Calculations on CuCl + SiH2Cl2 → CuH(SiHCl2)Cl (gas phase, oxidative addition) with CCSD(T)//ωB97X-D3(BJ) (remark: the same calculation in ωB97M-V missed its lab check on transition metals' reaction enthalpies; a large T1 diagnostic; a species has a lower, rearranged form; the path may end in a higher isomer of the product; a species is a high-lying triplet, not what would really form) yield a molar reaction enthalpy Δ_rH at T = 298 K of 212.8 kJ mol⁻¹.
Calculations on the gas-phase reaction TeHMe → Te + CH4 with r2SCAN-D4//PBE0-D3(BJ) (remark: not checked against measurements; spin-orbit coupling is treated only roughly) yield a ΔH(298 K) of reaction of 59.3 kJ mol⁻¹.
Calculations on the gas-phase reaction MoOF4 + SiF(OSiH3)3 → Mo(OSi(OSiH3)3)F5 (second reactant: a molecular model of a fluoride; surface modeled: silica) with ωB97M-V//ωB97X-D3(BJ) (remark: not checked against measurements) yield a molar reaction enthalpy Δ_rH at T = 298 K of 40.4 kJ mol⁻¹, a reaction free energy ΔG at 100 °C and 1 bar of 104.1 kJ mol⁻¹, a reaction free energy ΔG at 200 °C and 1 bar of 121.8 kJ mol⁻¹, a reaction free energy ΔG at 300 °C and 1 bar of 139.5 kJ mol⁻¹ and a reaction free energy ΔG at 400 °C and 1 bar of 157.1 kJ mol⁻¹.
Calculations on the gas-phase reaction Ir(EtCp)(C2H4)2 + H2 → IrH(C2H4)2 + EtCpH with PBE0-D3(BJ) (remark: not checked against measurements) yield a ΔH(298 K) of reaction of 189.6 kJ mol⁻¹ and an entropy of reaction, ΔS_rxn (T = 298 K, P = 1 bar) of 82 J/(mol K).
With PBE0-D3(BJ)//ωB97X-D3(BJ), we obtain for the gas-phase reaction HfCpCl3 + Si(OCH3)(OSiH3)3 → Hf(CH3O)CpCl2 + SiCl(OSiH3)3 (second reactant: a molecular model of a methoxy group; surface modeled: silica) (remark: not checked against measurements) a molar reaction enthalpy Δ_rH at T = 298 K of 29.1 kJ mol⁻¹.
Calculations on the gas-phase reaction ZrMe4 + H2S → ZrMe3(SH) + CH4 with ωB97M-V//PBE0-D3(BJ) (remark: not checked against measurements) yield a ΔH(298 K) of reaction of -140.8 kJ mol⁻¹, a G(products) − G(reactants) at 298 K and 1 bar of -144 kJ mol⁻¹, a G(products) − G(reactants) at 500 K and 1 bar of -145 kJ mol⁻¹ and a G(products) − G(reactants) at 700 K and 1 bar of -146 kJ mol⁻¹.
Calculations on the gas-phase ligand exchange WOF4 + AlH3 → WH(O)F3 + AlH2F with CCSD(T)//ωB97X-D3(BJ) (remark: not checked against measurements) yield a molar reaction enthalpy Δ_rH at T = 298 K of -59.8 kJ mol⁻¹.
Calculations on the gas-phase reaction TaBr5 + NH3 → TaBr4(NH2) + HBr with ωB97M-V//PBE0-D3(BJ) (remark: not checked against measurements) yield a ΔH(298 K) of reaction of 10.2 kJ mol⁻¹, a G(products) − G(reactants) at 298 K and 1 bar of 9 kJ mol⁻¹, a G(products) − G(reactants) at 500 K and 1 bar of 7 kJ mol⁻¹ and a G(products) − G(reactants) at 700 K and 1 bar of 4 kJ mol⁻¹.
With r2SCAN-D4//ωB97X-D3(BJ), we obtain for the gas-phase ligand exchange TiF4 + BH3 → TiHF3 + BH2F (remark: not checked against measurements) a molar reaction enthalpy Δ_rH at T = 298 K of 59.6 kJ mol⁻¹.
Calculations on the gas-phase reaction AlH3(NEtMe2) + H2O → AlH2(OH)(NEtMe2) + H2 with ωB97M-V//PBE0-D3(BJ) (remark: not checked against measurements) yield a ΔH(298 K) of reaction of -120.3 kJ mol⁻¹, a G(products) − G(reactants) at 298 K and 1 bar of -111 kJ mol⁻¹, a G(products) − G(reactants) at 500 K and 1 bar of -105 kJ mol⁻¹ and a G(products) − G(reactants) at 700 K and 1 bar of -101 kJ mol⁻¹.
With CCSD(T)//PBE0-D3(BJ), we obtain for the gas-phase reaction SnI4 + H2O → SnI3(OH) + HI (remark: not checked against measurements) a ΔH(298 K) of reaction of 84.5 kJ mol⁻¹.
With r2SCAN-D4//ωB97X-D3(BJ), we obtain for the gas-phase reaction Si(CH3)3(OCH3) + cyclo[OSiH2OSiH2OSiH2] → Si(CH3)3(OSiH2OSiH2OSiH2OCH3) (second reactant: a molecular model of a siloxane ring of three Si; surface modeled: silica) (remark: not checked against measurements) a molar reaction enthalpy Δ_rH at T = 298 K of -43.7 kJ mol⁻¹.
With PW6B95-D3(BJ)//ωB97X-D3(BJ), we obtain for the silyl-transfer reaction YCl3 + SiH4 → Y(SiH3)Cl2 + HCl in the gas phase (remark: not checked against measurements) a molar reaction enthalpy Δ_rH at T = 298 K of 227.1 kJ mol⁻¹.
With ωB97M(2)//PBE0-D3(BJ), we obtain for the gas-phase reaction IrCp(CO)2 → IrCp(CO) + CO (remark: not checked against measurements; a ground state's spin is unsure) an enthalpy change for the reaction at 298 K of 296.4 kJ mol⁻¹.
With CCSD(T)//PBE0-D3(BJ), we obtain for the gas-phase reaction Te(SiMe3)2 + NH3 → Te(SiMe3)(NH2) + SiHMe3 (remark: not checked against measurements) a ΔH(298 K) of reaction of 135.7 kJ mol⁻¹.
With PW6B95-D3(BJ)//ωB97X-D3(BJ), we obtain for WO3 + CO → WO2 + CO2 (O transfer, gas phase) (remark: the same calculation in ωB97M-V missed its lab check on transition metals' reaction enthalpies; spin-contaminated) a molar reaction enthalpy Δ_rH at T = 298 K of 36.6 kJ mol⁻¹.